DFT results

Task: estimate the r2SCAN+rVV10 with HSE06 band edges result for Te incorporated on the I sublattice in monoclinic ReI3 (rhenium triiodide) in #11 (Wyckoff position 4f (0.15, 0.59, 0.98)).
Answer: zero phonon line (hole capture at charge -1) 1.01 eV, relaxation energy (hole capture at charge -1) 0.08 eV, emission peak if radiative (hole capture at charge -1) 0.93 eV and emission width at 300 K (hole capture at charge -1) 0.15 eV

Task: estimate the hybrid DFT (HSE06) result for a vacant Si site in sphene (calcium titanium silicate) in #15 (remark: further charges may be stable).
Answer: transition level above valence band (+4/+2) 1.54 eV, transition level below conduction band (+4/+2) 3.15 eV, transition level above valence band (+2/+1) 1.99 eV, transition level below conduction band (+2/+1) 2.69 eV, transition level above valence band (+1/-2) 2.05 eV and transition level below conduction band (+1/-2) 2.64 eV

Q: What does r2SCAN with HSE06 band edges give for a vacant Cd site in rhombohedral Cd2HgO3 in #166 (remark: further charges may be stable)?
A: The unpaired electrons (charge +2) is 2, the unpaired electrons (charge -1) is 1 and the unpaired electrons (charge -2) is 0.00.

Task: estimate the r2SCAN+rVV10 result for the (01-12) rhombohedral Bi3Te4 surface in #166 (Te termination above Te and Bi).
Answer: outer atoms move out from slab middle (Te) -0.06 Å

Task: estimate the r2SCAN with HSE06 band edges result for S incorporated on the F sublattice in triclinic Pr5Si2O17Se3F in #2 (at the chemical potential limit most favorable to the defect) (remark: further charges may be stable).
Answer: formation energy with Fermi level at valence band top (charge +3) -0.48 eV, formation energy with Fermi level at valence band top (charge +2) 1.08 eV, formation energy with Fermi level at valence band top (charge +1) 2.86 eV, formation energy with Fermi level at valence band top (charge 0) 5.60 eV and formation energy with Fermi level at valence band top (charge -1) 7.54 eV

Q: What does DFT (r2SCAN) give for the (110) cubic AuCu4Dy surface in #216 (2 Cu termination above DyCu2Au and, on the other side, DyCu2Au termination above 2 Cu)?
A: The mean surface energy is 1.65 J/m² and the mean tensile surface stress averaged over directions is 1.3 N/m.

Task: estimate the hybrid DFT (HSE06) result for Ge on N's site in BeGeN2 in Pna21 (site 4a at 0.09 0.63 0.39) (remark: further charges may be stable).
Answer: transition level above valence band (+3/+2) 0.84 eV, transition level below conduction band (+3/+2) 4.19 eV, transition level above valence band (+2/+1) 0.98 eV, transition level below conduction band (+2/+1) 4.05 eV, transition level above valence band (+1/0) 1.90 eV and transition level below conduction band (+1/0) 3.13 eV

Q: What does r2SCAN with HSE06 band edges give for S incorporated on the F sublattice in fluorite calcium fluoride (remark: further charges may be stable)?
A: The transition level above valence band (+3/+2) is 2.24 eV, the transition level below conduction band (+3/+2) is 7.21 eV, the transition level above valence band (+2/+1) is 2.59 eV, the transition level below conduction band (+2/+1) is 6.86 eV, the transition level above valence band (+1/0) is 3.64 eV and the transition level below conduction band (+1/0) is 5.81 eV.